First-principles data

compound & symmetry & case & measured & functional & ΔE$_f$ [eV per atom] \\
\hline
MgBe3Po2Te2 & P3m1 & - & - & r2SCAN+rVV10 & -0.36 \\
Mg$_{12}$Cd$_5$InSe$_6$S$_{12}$ & Cm & - & - & HSEsol & -1.24 \\
LiBa$_4$Ta$_3$N$_8$ & P2$_1$/c & - & - & DFT-r2SCAN & -1.26 \\
Ba7Sb2Te4 & P1 & - & - & r2SCAN+rVV10 & -1.73 \\
As$_2$O$_3$ & Pccn & - & As2O3 (phase not stated): formation enthalpy = -157 kcal/mol (298 K) & r2SCAN+rVV10 & -1.24 \\
LiAlSi2N4 & Pc & - & - & r2SCAN+rVV10 & -1.45 \\
Ag$_2$WS$_4$ & I$\bar{4}$2m & no spin & - & r2SCAN+rVV10 & -0.34 \\
Al$_3$F$_{11}$ & C2/c & - & - & DFT-r2SCAN & -3.33 \\
Zr$_4$AgSe$_2$ & I4/mmm & - & - & DFT-r2SCAN & -0.81 \\
PdRhTe$_4$ & P2$_1$/c & - & - & r2SCAN+rVV10 & -0.39 \\
YInO$_3$ & R$\bar{3}$ & - & - & HSE06+D3 & -2.71 \\
NaGeNbO$_5$ & P2$_1$/c & - & - & DFT-r2SCAN & -2.40 \\